| Compound | Symmetry | Method | Result |
|---|---|---|---|
| LaNiP | P-6m2 | r2SCAN | computed Eg 0.00 eV |
| BaLa2S4 | C2/m | r²SCAN+rVV10 | E_f -2.44 eV atom⁻¹ |
| Ti3Co3BeSi2 | P-62m | PBE | E_f -0.64 eV atom⁻¹ |
| Sr5Fe6O18 | P-6m2 | r2SCAN | cell volume per atom 11.8 Å³/atom |